Computed values

Within DD-PBE0 on HSE06 geometries, Ag on Al's site in wurtzite AlN [P63mc] (charge 0, spin 1, about C1 symmetry, nucleus: Al with 4 N at 1.87 to 1.89 Å, 1.87 Å from the atom with the most spin, the lower in axial coupling's size of 2 such) (remark: the isotropic part lacks core polarization) is found to have an isotropic component of the aluminum-27 hyperfine interaction of -9.12 MHz and an axial part b of the aluminum-27 hyperfine interaction (A∥ = A$_{iso}$ + 2b) of 0.28 MHz.

Within PBEsol on HSE06 geometries, Sc on Al's site in α-Al2O3 [R-3c] (charge +1, spin 1/2, about C1 symmetry, nucleus: Al with 6 O at 1.82 to 2.01 Å, 2.01 Å from the atom with the most spin) (remark: the isotropic part lacks core polarization) is found to have an isotropic component of the aluminum-27 hyperfine interaction of -7.52 MHz and an axial part b of the aluminum-27 hyperfine interaction (A∥ = A$_{iso}$ + 2b) of 0.41 MHz.